CuSScSe₂Sr in Cmcm by HSE → computed smallest direct gap 2.017 eV
CuIrS2 in C2/m, (100) surface, 11.7 Å film by LDA → computed smallest direct gap 0.669 eV
Ag₂O₆TeZn₂ in C2/m by HSE → computed smallest direct gap 2.327 eV
AgS₂Y, thin (001)-oriented layer, approximately 12 Å thick, indexed in the ordered unit cell, with Se on the outermost S sites by HISS → computed smallest direct gap 3.240 eV
CsCuSe in Cmcm by r2SCAN+rVV10+SOC → computed smallest direct gap 1.832 eV
SnHg3Se4 in Pmn21, (010) surface, 15.0 Å film by HSE → computed smallest direct gap 1.428 eV
(010) ordered Cd₀.₂Zn₀.₈S₀.₆Te₀.₄ surface in Imm2, 4.1 Å thick film by GGA-PBEsol → computed smallest direct gap 1.436 eV
BaMg2P2O8 in P-3, (10-11) surface, 4.0 Å film by HSE → computed smallest direct gap 5.740 eV
(100) NaRbS surface in P4/nmm, 7.0 Å thick film by sX-LDA → computed smallest direct gap 2.131 eV
(010) HfO₆PbSr₂ surface in P2₁/c, 8.8 Å thick film by r²SCAN → computed smallest direct gap 2.038 eV
(010) Cl₂FRb surface in Cm, 9.2 Å thick film by HISS → computed smallest direct gap 5.146 eV
NaIBr2 in P63/mmc by r2SCAN+D3(BJ) → computed smallest direct gap 1.321 eV